DFT results

According to r²SCAN+rVV10, BiCmBr6 [C2] has an energy above hull of 26 meV/atom, a cohesive energy of 3.36 eV/atom, a density of 5.45 g/cm³, a net moment of 7 μB per formula unit and a formation energy with spin-orbit coupling of -1.351 eV/atom.
At the r2SCAN level, Sr6Zn5Al intermetallic [Cmmm] shows a bulk modulus of 28 GPa.